Computed values

| crystal | space group | method | remark | ΔH_mix relative to Rb4HCl3 (Cmmm) and Rb4HI3 (Cmmm) [meV/atom] |
|---|---|---|---|---|
| orthorhombic Rb4HI2Cl | Cmmm, No. 65 | MACE-MPA-0 (machine-learned potential) | doubtful: the cell and its end members may not have kept one structure | 33.13 |